Ba3WO5Cl2 [P21/m], neutral W vacancy, 44-atom cell, from the pure elements; DFT (PBEsol) (remark: doubtful: the cell isn't fully relaxed); formation energy: 13.21 eV
ordered CaGa<sub>0.5</sub>Al<sub>0.5</sub> [Cmcm], neutral antisite gallium on the aluminum sublattice (Ga<sub>Al</sub>), 32 atoms per supercell, pure elements as reference; HSE06 hybrid DFT (remark: doubtful: it includes the strain energy of another functional's geometry); formation energy: -0.20 eV
CaCu<sub>6</sub>O<sub>8</sub> [Fm-3m], neutral oxygen-site vacancy (V<sub>O</sub>), 30 atoms per supercell, pure elements as reference; r2SCAN meta-GGA; formation energy: 2.19 eV
ZnN<sub>6</sub> [P1], neutral interstitial silver (Ag<sub>i</sub>), 28-site supercell, μ_Zn at the Zn-rich limit; r2SCAN meta-GGA; formation energy: 2.83 eV